Computed values

| Crystal | Symmetry | System | Method | ²⁷Al CQ [MHz] | Atomic spin population (Voronoi partitioning) [electrons] |
|---|---|---|---|---|---|
| wurtzite AlN | - | Hf_Al-O_N associate, charge +1, spin 1/2, about C1 symmetry, nucleus: Al with 3 N at 1.89 to 1.90 Å and 1 O at 2.02 Å, 2.97 Å from the atom with the most spin | DD-PBE0 on HSE06 geometries | 12.3 | 0.187 |
| alpha-Al2O3 | R-3c | Y on Al's site next to a vacancy of O, charge +1, spin 1/2, about C1 symmetry, nucleus: Al with 5 O at 1.75 to 1.97 Å, 3.83 Å from the atom with the most spin | PBEsol on HSE06 geometries | 5.60 | 0.084 |